tetragonal Sc2HfIn (110) [P4/mmm], 4.6 Å slab; HSE06; computed band gap: 0.00 eV